Simulation summary

Within r2SCAN+SOC, Ta substituting for Y (13-fold site) in Y6Co2Zn (space group Immm) (1 in 24) (remark: doubtful: it includes the strain energy of another functional's geometry) is found to have a substitution energy E_sub of 1.1 eV.

A neutral Nb-on-Cu antisite defect in NbIrCu4 (space group F-43m, cubic) (24 atoms/cell) was studied in r2SCAN, where its DOS near EF (about ±0.4 eV) equals 0.478 states/eV per atom.

Within r2SCAN+D3(BJ), a sheet of Mg2Al2Se3Te2 (space group P-3m1) (1 layer) is found to have an energy of cleavage of 0.3 J/m².

Within r2SCAN, a neutral Te-site vacancy (site 4 of 5) in La4BiTe7 (space group P-4m2, tetragonal) (24 atoms/cell) is found to have a DOS near EF (about ±0.4 eV) of 0.286 states/eV per atom.